Calculations on Hf₄GeC₂S (P-6m2) with r²SCAN yield a resistivity from phonons at 300 K (in the basal plane) of 34.46 μΩ cm, a resistivity from phonons at 300 K (along c) of 70.83 μΩ cm, an electron-phonon coupling constant λ of 0.694 and an electrons' mean free path at 300 K of 5.059 nm.

With rMS-RPBEl, we obtain for Sn2SSe2Te (P3m1) a density of states within about 0.2 eV of the Fermi level of 0.205 states/eV per atom.

With N12, we obtain for K₂Be₂PAs (P-6m2) (remark: doubtful) a mean electronic relative permittivity of 6.618 and a long-wavelength refractive index (mean over directions) of 2.573.

Calculations on Ca2TiPtO6 (I4/m) with HSE yield a formation energy of -2.41 eV per atom.

With r²SCAN, we obtain for WPt₂Cu (Pmmm) a density of 18.35 g/cm³, a mean distance to the nearest neighbour of 2.706 Å, a lattice constant a of 2.753 Å, a lattice constant b of 3.870 Å, a lattice constant c of 5.415 Å and a mean distance from the Pt site to its 12 nearest neighbours of 2.732 Å.

Calculations on Na₂CdSnSe₃S (P1) with DFT-LDA yield a hole mass (harmonic mean over directions) of 0.488 m_e.

With HSE12, we obtain for Sr₅Mg (R32) (remark: doubtful: the average over energy may be far from the value at the Fermi level itself, and can even change the other way) a density of states within about 0.2 eV of the Fermi level of 0.861 states/eV per atom.

With PET-OMat-S (machine-learned potential), we obtain for Ge₃Sn (P-3m1) a volume of 27.0 Å³ per atom.

Calculations on K₂Cu₂SeS (C2/m) with r²SCAN yield a hole mass (harmonic mean over directions) of 0.273 m_e, a highest zone-centre vibration of the computed cell of 295.1 cm⁻¹ and an energy of mixing from KCuSe and KCuS in the P63/mmc structure of 2.303 meV/atom.

Calculations on NbSe₂ (C2/m) with rVV10 yield a density of states within about 0.4 eV of the Fermi level of 0.578 states/eV per atom and a highest zone-centre vibration of the computed cell of 289.2 cm⁻¹.

With OFR2, we obtain for NaSnS₂ (R-3m) a volume of 21.4 Å³ per atom.

Calculations on YSc2In2N5 (Imm2) with rev-vdW-DF2 (remark: doubtful: it includes the strain energy of another functional's geometry) yield a formation energy of -1.14 eV per atom.